Simulation summary

La4SnPSe2 [P2/m] by r2SCAN+rVV10 => real part of the relative permittivity at 633 nm 5.3, imaginary part of the dielectric constant at a wavelength of 633 nm 6.8
Ga1 Sc1 Te2 [R3̄m] by r2SCAN+rVV10 => real part of the relative permittivity at 633 nm 22, imaginary part of the dielectric constant at a wavelength of 633 nm 12
Heusler Ni₂CuSn by r2SCAN meta-GGA => real part of the relative permittivity at 633 nm -2.4, imaginary part of the dielectric constant at a wavelength of 633 nm 9.6
Rh1 Sc2 Si2 [P4/mbm] by r2SCAN meta-GGA => real part of the relative permittivity at 633 nm 9.9, imaginary part of the dielectric constant at a wavelength of 633 nm 15